{"formula": "Ga2VNb3C2", "sg": "P3m1, No. 156", "xc": "DFT (r2SCAN)", "bulk resistivity at room temperature [uOhm cm]": 29}
{"formula": "SiWCN", "sg": "P3m1", "xc": "DFT-PBEsol", "remark": "doubtful", "bulk resistivity at room temperature [uOhm cm]": 83}
{"formula": "In2Ag2MgBa", "sg": "P-3m1, No. 164", "xc": "DFT-PBEsol", "bulk resistivity at room temperature [uOhm cm]": 27}
{"formula": "GaZnCu6", "sg": "P-6m2, No. 187", "xc": "DFT (r2SCAN)", "bulk resistivity at room temperature [uOhm cm]": 4}
{"formula": "fluorite-type cobalt disilicide", "sg": "Fm-3m, No. 225", "case": "-3% strain along the [111] axis, no transverse cell relaxation", "xc": "DFT (r2SCAN)", "bulk resistivity at room temperature [uOhm cm]": 8, "experiment": "unstrained CoSi2 (fluorite, Fm-3m): resistivity 15 μΩ cm (298 K, approximate)"}
{"formula": "Ni2PdHfGe2", "sg": "P4mm, No. 99", "case": "+3% biaxial strain in (001), no Poisson relaxation", "xc": "DFT-PBEsol", "bulk resistivity at room temperature [uOhm cm]": 85}
{"formula": "GaLaInCa", "sg": "F-43m, No. 216", "xc": "DFT (r2SCAN)", "bulk resistivity at room temperature [uOhm cm]": 42}
{"formula": "Ni3RuSi8", "sg": "Pm-3m, No. 221", "case": "(001) plane strained biaxially by +0.8%", "xc": "DFT (r2SCAN)", "bulk resistivity at room temperature [uOhm cm]": 15}